First-principles data

[PBE0-D3(BJ)] gas-phase reaction P(NMe2)2 → P(NMe2) + NMe2: initial-state P-N bond length for the ligand that is lost = 1.698 Å, total Mayer-Wiberg bond order to the leaving ligand = 1.02, relaxed stretching force constant of the bond being broken = 378 N/m, q_Bader(leaving ligand) in the reactant = -0.67 e, De (frozen fragment geometries) = 293 kJ/mol
[ωB97M-V//ωB97X-D3(BJ)] gaseous VOF⁻, anion of: fluorooxovanadium: ground-state spin multiplicity (2S + 1) = 4
[HSE06-D3//r²SCAN+rVV10] CO adsorbed on OH-terminated amorphous HfO2 (6.7 OH nm⁻²), coverage 0.84 per nm², intact (remark: not checked against measurements; one small patch, and a learned potential made the glass): electronic adsorption energy ΔE_ads, exothermic negative = -0.44 eV
[r²SCAN on r²SCAN+rVV10 geometries] Ru(0001)-p(2×2)-O (θ = 1/4, hcp sites), Si atom (bonded to 3 H, and to 3 Ru of the surface) of intact adsorbed SiH3, coverage 0.99 per nm² (remark: at best metastable, as a reacted form is lower): ground-state q_Bader(Si) = 1.90 e, q_Bader(Si) with the core hole (hole charge included) = 0.88 e, core-hole-induced increase in the adsorbate's Bader electron count (overestimates CT) = 1.11
[B2GP-PLYP-D3(BJ)//ωB97X-D3(BJ)] the gas-phase ion-pair formation e⁻ + MgHCl → MgCl⁺ + H⁻ + e⁻ (remark: not checked against measurements): thermochemical threshold at 0 K = 10.07 eV
[r²SCAN on HSE06 geometries] β-Si3N4 in P63/m, Y on Si's site, charge 0, spin 1/2, about Cs symmetry, nucleus: Y with 5 N at 2.08 to 2.84 Å, part of the defect, 2.17 Å from the atom with the most spin: spin density integrated over the atom's Voronoi cell = -0.006 electrons
[HSE06 + transition-state theory with a kT/h prefactor] O₂Si≡Si• centre near the SiO2/Si(111) interface, 1.4 Å into the amorphous SiO2 from interface 1, total charge 0, reaction: Si• + H2 → Si-H + H (remark: one path at one site in one model; the released atom ends up bonded, not free; an end point may not be fully relaxed; more than one step, with one saddle converged; this method missed its lab check): base-10 logarithm of the zero-point-corrected forward rate in s⁻¹ at 125 °C = 7.1, base-10 logarithm of the zero-point-corrected forward rate in s⁻¹ at 400 °C = 9.7
[PBE0-D3(BJ)/SMD//B3LYP-D4 with no outer waters] change from octahedral [ScF3(H2O)3] (S = 0) to trigonal bipyramidal [ScF3(H2O)2] (S = 0) in aqueous medium, balanced by liquid water (remark: not checked against measurements): Gibbs energy change under standard-state conditions at 25 °C = 12.5 kJ/mol
[r²SCAN+rVV10] Ru on Co(0001) in pseudomorphic registry (remark: this method missed its lab check on wetting): energy per atom to add ML 1, referenced to strain-free bulk metal (negative if wetting) = 0.72 eV, Δγ = (EML/sub − E_sub − N E_bulk)/A = 2.20 J/m^2, first-layer binding energy per atom with respect to isolated gas-phase atoms (positive if bound) = 5.95 eV, energy per atom to bury the first monolayer beneath the top substrate layer = 0.17 eV
[r²SCAN+rVV10//rev-vdW-DF2] reaction IrF6* + Si* → IrF5* + SiF* on the Ir(111) surface (remark: the same calculation in rev-vdW-DF2 missed its lab check): activation energy relative to the separately adsorbed reactants = 0.47 eV
[HSE06 at r²SCAN's lattice] alpha-quartz SiO2 in P3221, aluminum at the silicon position, charge -1, C2 symmetry, atom: the defect's Al, with 4 O as neighbours: highest single-atom vibrational wavenumber with all other atoms frozen = 581 1/cm
[DD-r²SCAN] zinc-blende SiGe, selenium at the silicon position, an ordered alloy, net spin 0 μB at charge +2 and 1 μB at charge +1: configuration-coordinate difference ΔQ between the q = +2 and q = +1 equilibrium geometries = 0.62 amu^½ Å, maximum displacement of any atom between the q = +2 and q = +1 geometries = 0.02 Å
[optB88-vdW//rev-vdW-DF2] P2 on the Al/Co-terminated (110) surface of CoAl (remark: the same calculation in rev-vdW-DF2 missed its lab check): reaction energy of formation from gaseous PH3 and gaseous H2 = -2.26 eV
[LAK on r²SCAN geometries] amorphous indium gallium zinc oxide with an atomic ratio of In:Ga:Zn = 4:2:3, O atom (neighbours Zn at 2.02 Å (which has 4 O), Zn at 2.07 Å (4 O), In at 2.16 Å (4 O), In at 2.19 Å (5 O); 2.82 Å from the defect) at an O vacancy (charge +1; the missing O was bonded to 2 In and 2 Zn; nearest metals In at 2.0 Å, Zn at 2.2 Å, Zn at 2.6 Å, In at 3.2 Å and In at 3.5 Å) (remark: not checked against measurements; a learned potential made the glass; it may ionize in a larger cell; this form is never the stable one in HSE06): A_iso(¹⁷O) = -105 MHz, smallest-magnitude ¹⁷O A-tensor principal component = -94.0 MHz, principal ¹⁷O hyperfine coupling constant of intermediate magnitude = -94.0 MHz, principal ¹⁷O HFCC (largest in magnitude) = -128 MHz
[r²SCAN] Si, pair made of a monovacancy and oxygen at an interstitial site, net spin 1 μB at charge +1 and 0 μB at charge 0 (remark: a lower electronic state was found; one charge would lose its carrier to a band; from an extrapolated curve; such values missed their lab check): relaxation energy in charge state +1, from the equilibrium geometry of charge state 0 = 0.37 eV, Huang–Rhys factor in charge state +1, starting from the geometry of charge state 0 = 24
[CCSD(T)//ωB97X-D3(BJ)] gas-phase dissociation ReO(OMe) → Re(OMe) + O (remark: not checked against measurements; some of this molecule's thresholds have a large triples correction): bond dissociation energy D_0 = 7.04 eV